First-principles data

Formula	Symmetry	System	Method	Result
TaMoSb3S4	#2	-	r2SCAN+D4	enthalpy of formation -0.68 eV per atom
NiCuBi2	#164	(01-11) surface, no spin	r²SCAN	surface energy γ 0.71 J/m²